{"compound": "β-nickel(II) oxalate", "system": "(012) facet", "method": "r2SCAN+U", "surface formation energy [J m-2]": 0.40}